Formula; System; Method; Shortest bond from adsorbate Rh to surface Rh [Å]; Shortest bond from adsorbate C to surface Rh [Å]; Longest Rh-C bond length within the adsorbate [Å]; Longest C-C bond length within the adsorbate [Å]; C-O bond length within the adsorbate [Å]
RhCp(CO)2 adsorbed on Rh(111) precovered with 7.6 CO per nm²; 1.57 nm² cell; rev-vdW-DF2; 2.60; 1.94; 2.28; 1.44; 1.17